Formula	Space group	Case	Theory	Remark	Computed band gap [eV]
Mn<sub>2</sub>PtAl<sub>3</sub>	No. 47	spin spiral, turn angle 90°	PBEsol	-	0.00
CuAs2O6	P-1	on the lattice of CuV2O6	LC-ωPBE	-	8.26
SnV<sub>3</sub>S<sub>5</sub>Te<sub>3</sub>	No. 156	-	r2SCAN+D3(BJ)	-	0.00
Y<sub>3</sub>Sc<sub>3</sub>Al<sub>2</sub>N<sub>8</sub>	No. 160	[1-100] axis strained uniaxially by -1.5%	PBEsol	doubtful: the gap is so narrow that the bands may be crossed or inverted	0.03